Computed values

Within PET-OMat-S (machine-learned potential), orthorhombic LaSc (Pmma, no. 51) is found to have a highest zone-centre vibration of the computed cell of 163.6 cm⁻¹.
Within DFT (r2SCAN), the tetragonal LaIrGe₃(100) surface (I4mm, no. 107) (6.7 Å film) (remark: doubtful: it includes the strain energy of another functional's geometry) is found to have a surface energy of 1.09 J/m².
The (110) surface of chalcopyrite CuInSe2 (I-42d) (4.1 Å film) was studied in DFT (LDA), where its electron affinity equals 4.21 eV. As measured, CuInSe2 (chalcopyrite, I-42d) has an electron affinity of 4.6 eV (300 K).
Within DFT (r2SCAN), a neutral Al-site vacancy in orthorhombic ScAl₂N₃ (Immm, no. 71) (30-atom cell) (remark: doubtful: the moment doesn't fit the electron count, so bands are partly filled on this k-mesh) is found to have a net spin moment of the cell of 1.875 μB and a largest spin moment on one atom of 0.387 μB.
Within DFT-PBEsol, Br on the Te site (next to 3 Sb and 3 Te) in rhombohedral GeSb₂Te₄ (R-3m, no. 166) (1 in 16) is found to have a density of states within about 0.4 eV of the Fermi level of 0.451 states/eV per atom.
Within DFT-PBEsol, Se substituting for P in NbP (I41md) (1 in 18) is found to have a substitution energy of 0.48 eV.
Within DFT-PBE, monoclinic ZrSiN₂O (Cm, no. 8) (remark: doubtful: it includes the strain energy of another functional's geometry) is found to have a formation energy of -1.68 eV per atom.
NbAsP (C2/m) was studied in DFT-PBE, where its density of states within about 0.4 eV of the Fermi level equals 0.161 states/eV per atom.
rhombohedral GeSb₂Se₄ (R3m, no. 160) was studied in DFT-PBE, where its calculated band gap equals 0.26 eV.
Cl on the O site (next to 1 Ge and 2 Si) in orthorhombic GeSiO₄ (Cmmm, no. 65) (1 in 16) was studied in SevenNet-l3i5 (machine-learned potential), where its substitution energy equals 4.51 eV.
Within DFT (r2SCAN), P on the C site (site 3 of 5) in trigonal TaSi₄C₅ (P3m1, no. 156) (1 in 20) is found to have a density of states within about 0.4 eV of the Fermi level of 0.155 states/eV per atom.
Within DFT (r2SCAN), Sb on the Sn site (4-fold site) in tetragonal Sn₃N₄ (I4₁/amd, no. 141) (1 in 12) is found to have a lattice constant a of 6.424 Å, a lattice constant c of 9.076 Å, a mean distance from the doped site to its 4 nearest neighbours of 2.119 Å and a change in volume per atom of 1.208 %.